Simulation summary

monoclinic GaIn2Se3 in #12, (001)-plane biaxial strain: -1.5% by PBE+D3(BJ) -> computed minimum direct energy gap 1.212 eV